{"compound": "hexagonal NbSe2", "space_group": "P6_3/mmc", "system": "Co replacing Nb (site 2 of 2), 1 of 12 replaced", "method": "r2SCAN", "remark": "doubtful", "net spin moment of the cell [μB]": 3.893}
{"compound": "2H-CrS2", "space_group": "P63/mmc", "system": "Al substituting for Cr, 1 in 8", "method": "TASK", "remark": "doubtful: the moment doesn't fit the electron count, so bands are partly filled on this k-mesh", "net spin moment of the cell [μB]": 13.2, "largest spin moment on one atom [μB]": 2.687}
{"compound": "Cs2Tl3Br5", "space_group": "C2/m", "system": "Zn substituting for Tl (6-fold site), 1 in 9", "method": "r2SCAN+rVV10", "net spin moment of the cell [μB]": 1, "largest spin moment on one atom [μB]": 0.131}
{"compound": "SiO2", "space_group": "P1", "system": "H substituting for O (site 3 of 8), 1 in 32", "method": "PBEsol", "net spin moment of the cell [μB]": 1, "largest spin moment on one atom [μB]": 0.143}
{"compound": "pyrite-type PtN2", "system": "Cr replacing Pt, 1 of 8 replaced", "method": "r2SCAN", "remark": "doubtful: the moment doesn't fit the electron count, so bands are partly filled on this k-mesh", "net spin moment of the cell [μB]": 3.005, "largest spin moment on one atom [μB]": 2.935}
{"compound": "monoclinic CdBiS2Cl", "space_group": "C2/m", "system": "neutral Bi-on-Cd antisite (next to 6 S), 30-atom supercell", "method": "r2SCAN", "remark": "doubtful", "net spin moment of the cell [μB]": 0.996}
{"compound": "monoclinic Ag2BC11F10", "space_group": "Cm", "system": "two widely spaced dopants", "method": "r2SCAN+D3(BJ)", "remark": "doubtful", "net spin moment of the cell [μB]": 0.000}
{"compound": "wurtzite-stannite Cu2CdSiS4", "system": "Na replacing Cd, 1 of 4 replaced", "method": "PBEsol+D3", "remark": "doubtful", "net spin moment of the cell [μB]": 0.005, "largest spin moment on one atom [μB]": 0.001}